Simulation summary

formula, space group, system, method, density of states within about 0.2 eV of the Fermi energy [states/eV per atom]
HfTaSi, P4/nmm, "(100) surface, 11.3 Å film", WC, 0.724